Calculated properties

Calculations on the reaction N(CH3)2* → CH3NCH2* + H* on Mo(111) with RPBE//rev-vdW-DF2 (remark: not checked against measurements) yield a ΔE_rxn (species adsorbed separately) of -0.24 eV.
Calculations on the hydrogen-gallium pair (H_i–Ga_Al) in AlN (charge +1, Cs symmetry, local vibrational mode: the only one, mainly a stretch of N-H) with RPBE at r2SCAN's lattice (remark: the structure may be metastable in r2SCAN) yield a harmonic wavenumber of 3532 cm^-1.
With PBEsol, we obtain for the Mo impurity on the (0001) surface of Ru [P6_3/mmc, hexagonal] (one Mo adatom attached every 8.1 Å along the close-packed, square-faceted A step, on unreconstructed vicinal (01-19) with alternating A and B steps an average of 10.5 Å apart) (remark: converged only to about 0.04 eV) a work-function shift Δφ with respect to the clean surface of -0.11 eV.
With r2SCAN, we obtain for interstitial N paired with Mo substituting for Cu in Cu [Fm-3m, cubic] (4.10 Å pair in a 108-site cell, 1 host atom common to both first shells, N–Cu coordination number 6) a relaxation volume difference ΔΩ_rel (pair minus sum of isolated defects) of 0.0 Å3, a greatest distance moved by a host atom of 0.17 Å, a q_Bader(Mo) of 0.55 e, a minimum Mo-Cu distance of 2.53 Å, a displacement of Mo from the ideal lattice site of 0.05 Å and a q_Bader(N) of -1.21 e.
Calculations on the reaction Cu(dmap)* + H* → Cu* + Hdmap* on Al-terminated θ-CuAl2(001) (Hdmap: 1-dimethylamino-2-propanol, dmap: 1-dimethylamino-2-propoxide) with harmonic transition-state theory on rev-vdW-DF2 (remark: this method missed its lab check on barriers; the surface itself rearranges; the saddle is only one stage's, and another may be higher; DFT didn't follow the whole path) yield a log10(k_rev/s⁻¹) at 300 °C, per site at unit coverages of 9.6.
With PBEsol on HSE06 geometries, we obtain for gallium-site lithium (Li_Ga) in GaN (charge +1, spin 3/2, about Cs symmetry, nucleus: Ga with 4 N at 1.92 to 1.96 Å, 3.84 Å from the atom with the most spin, mean of 3 alike) (remark: a lower, rearranged state exists; the ground state is unsure) a ⁶⁹Ga quadrupolar coupling constant CQ of -10.4 MHz and a net unpaired spin inside the atomic Voronoi polyhedron of 0.002 electrons.
Calculations on the gas-phase electron-impact dissociative ionization Co(C2H4)2 + e⁻ → C2H4⁺ + Co(C2H4) + 2e⁻ with CCSD(T)//ωB97X-D3(BJ) (remark: not checked against measurements; a ground state's spin is unsure) yield a thermodynamic threshold energy at 0 K of 12.42 eV.
Calculations on the reaction N-H* + WOCl4 → N-WCl4(OH)* on amorphous Si3N4 with 4.3 NH2 and 4.3 NH per nm² (1.16 nm² cell) with r2SCAN+rVV10 (remark: this method missed its lab check on barriers; its edge-sharing tetrahedra may be unusually reactive; one patch of a glass that a learned potential made; other bonds change too; the slab has a lower form) yield an ETS relative to the separated reactants of -0.61 eV.
With r2SCAN, we obtain for an O atom (neighbours Zn at 1.98 Å (which has 5 O), In at 2.13 Å (4 O), In at 2.16 Å (6 O), In at 2.22 Å (6 O); 2.96 Å from the defect) at an O vacancy (charge 0; the missing O was bonded to 2 In, 1 Ga and 1 Zn; nearest metals Ga at 1.3 Å, In at 2.0 Å, In at 2.4 Å, Zn at 2.5 Å and In at 3.5 Å) in a-In–Ga–Zn–O with cation ratio In:Ga:Zn = 4:1:1 (remark: such values missed their lab check; a learned potential made the glass) a ¹⁷O quadrupole coupling C_Q (eQV_zz/h) of -1.74 MHz and an asymmetry ηQ of the quadrupole coupling tensor of 0.41.
With PBE0-D3(BJ)//ωB97X-D3(BJ), we obtain for the reactant complex of the gas-phase ligand exchange NbF5 + AlH(CH3)2 → NbHF4 + Al(CH3)2F (singlet) (remark: not checked against measurements) a 298 K enthalpy referenced to the isolated reactants of -93.4 kJ/mol.
Calculations on Ca:ZrO2 in the antipolar Pbca phase, 3.12 cation% Ca, with compensating V_O on 1.56% of O sites (epitaxial constraint: polar phase (111), biaxial strain +2%, orientation of lowest energy for this phase, 1 SQS, Zr31CaO63) with r2SCAN+rVV10 yield an effective coordination number (ECN) of Ca of 6.1, a mean bond distance of Ca to its bonded neighbours of 2.339 Å, an effective coordination number (ECN) of Zr of 6.7, a mean bond distance of Zr to its bonded neighbours of 2.159 Å, an effective coordination number (ECN) of O of 3.4 and a mean bond distance of O to its bonded neighbours of 2.160 Å.
With HSE06 on r2SCAN+rVV10 geometries, we obtain for antipolar orthorhombic (Pbca) Hf0.5Zr0.5O2 with Pb on 9.38% of the cation sites and compensating vacancies on 4.69% of the O sites (stress-free, one quasi-random Zr15Hf14Pb3O61 cell) (remark: not checked against measurements) a calculated band gap (counting any defect levels) of 4.00 eV.
With LDA, we obtain for the polar Pca2₁ phase of HfO2 with 6.25 cat.% Lu and compensating vacancies on 1.56% of O sites (σ = 0, single SQS configuration, Hf30Lu2O63) a direction-averaged clamped-strain static permittivity of 20.9, a static k value along the long a-axis at fixed strain of 18.7, a static dielectric constant along b at fixed strain of 22.7 and a clamped static relative permittivity along the polar axis c of 21.3.
Calculations on an N atom (bonded to 2 C, and to Ir of the surface) of intact adsorbed pyridine on bare Ir(111) surface (coverage = 0.98/nm2) with r2SCAN on r2SCAN+rVV10 geometries yield a Bader effective charge of nitrogen in the ground state of -1.12 e, an atoms-in-molecules (AIM) charge on N with the core vacancy present and its charge counted of -1.16 e and a screening electrons gained by the adsorbate with the core hole (Bader count, which overstates charge transfer) of 0.83.
Calculations on the reaction [C6H6N]* + Hf(NMe2)4 → NMe2* + [C6H6N]Hf(NMe2)3 (Hf(NMe2)4 = tetrakis(dimethylamido)hafnium) at a full inhibitor layer of aniline (bound by aniline + OH* → C6H6N* + H2O; 3.6 per nm²), less one molecule per cell, on wurtzite-type CoO(0001) surface with a bridging OH coverage of 5.7 nm⁻² (model of the native oxide of Co) (lateral cell area 1.40 nm², under 10 Pa of gas) with transition-state theory on rev-vdW-DF2//r2SCAN+rVV10 (remark: not checked against measurements; a higher saddle may lie on the way; from a constrained structure, not a true saddle; in the adsorbed product the ligand only bridges to the surface; the products lie above the transition state; the top may be a constrained point on the way into the layer; this method nearly closes the oxide's gap; with estimated vibrations) yield a log10 of the net rate per site in s⁻¹ at 150 °C, ignoring competing reactions of -1.1, a log10 of the net rate per site in s⁻¹ at 250 °C, ignoring competing reactions of -1.9 and a log10 of the net rate per site in s⁻¹ at 350 °C, ignoring competing reactions of -2.4.
With TASK on r2SCAN geometries, we obtain for the P63mc phase of ZnO incorporating 2.6×10²¹ H atoms per cm³ in place of 6.25% of its O atoms (ordered neutral dopants, r2SCAN lattice parameters of the pristine host, site symmetry 3m, spin-orbit coupling neglected) (remark: not checked against measurements; another form is close in energy, and other methods may prefer it) an unfolded spectral weight at the Fermi level of 57 %, a relative H weight in the band's Fermi-surface states of 2.2 % and a percentage contribution of the replaced atom to the undoped band at the Fermi level of 3.6 %.
Calculations on bilayer PtSe2 (parallel, AbC BcA stacking) (stacking written from the bottom layer up, anion sites capitalized) with rev-vdW-DF2 (remark: not checked against measurements) yield an interlayer shear mode frequency in the rigid-layer approximation of 11.4 cm^-1 and an interlayer breathing frequency ωLB in the rigid-layer model of 26.3 cm^-1.
With HSE06 + Boltzmann transport with a constant relaxation time, we obtain for Heusler YPd2Pb [Fm-3m] (r2SCAN structure) (remark: the same calculation in r2SCAN missed its lab check on Hall coefficients for a constant mean free path; the lattice has imaginary phonons at 295 K in one or more functionals) an ordinary low-field Hall coefficient RH at 295 K (negative for electrons) of 2.74 ×10⁻¹⁰ m³/C.
Calculations on C on Ge's site next to interstitial F in diamond-cubic Ge [Fd-3m] (in its lowest form at each charge) with HSE06 yield a P_min (q = -1, EF at VBM), lowest principal value of the elastic dipole tensor Pij (P > 0 for expansion) of -9.9 eV, an intermediate principal value of the elastic dipole tensor (positive = expansive) for charge state -1, Fermi level at the VBM of -9.1 eV and a highest elastic dipole principal value for the defect with charge -1, Fermi level at the top of the valence band (expansion positive) of -8.7 eV.
With PBEsol, we obtain for P42/nmc-phase HfO2 with 12.5% Y and 6.25% Si cation substitution, compensated by vacancies on 3.12% of the O sites (σ = 0, single SQS configuration, Hf26Y4Si2O62) (remark: not checked against measurements; the tetragonal cell is distorted, and is tetragonal only on average; the cell is held, and may deform if free) a mean optical dielectric constant of 4.89.
Calculations on the etch step (*O)2SiF2 + Cl2(g) → (*O)SiClF2 + *OCl (Cl2 breaking the Si-O back bond) on α-quartz SiO2(0001) with a geminal silanol density of 9.7 nm⁻² (1.44 nm² surface cell) with HSE06-D3(BJ)//r2SCAN+rVV10 (remark: not checked against measurements; a ligand bridges two atoms, which the equation doesn't show) yield an energy of reaction (infinitely separated reactants to product) of 2.15 eV.
With r2SCAN+rVV10, we obtain for ZrO2 in the tetragonal P42/nmc structure with Gd replacing 12.5% of the cations and F replacing 6.25% of the anions (σ = 0, single SQS configuration, Zr28Gd4O60F4) (remark: this method missed its lab check) a direction-averaged clamped-strain static permittivity of 39.4, a lowest principal static κ at fixed strain of 21.4, a middle principal static relative permittivity at fixed strain of 46.3 and a largest principal static relative permittivity ε^S of 50.5.
With TASK, we obtain for oxygen vacancy (V_O) close to the interface between amorphous Al2O3 and amorphous InGa3Zn2O8 (at a depth of 3.1 Å in amorphous Al2O3 from interface 2, 3-fold coordinated by Al) (remark: one site in one model; shallow levels aren't counted; a lower structure may be missing) a stable defect charge from VBM to CBM of amorphous InGa3Zn2O8 of 2 e.
Calculations on the gas-phase dissociation HCN → CN + H (parent molecule: hydrogen cyanide) with ωB97M-V//ωB97X-D3(BJ) (remark: not checked against measurements) yield a bond dissociation energy at 0 K of 5.64 eV.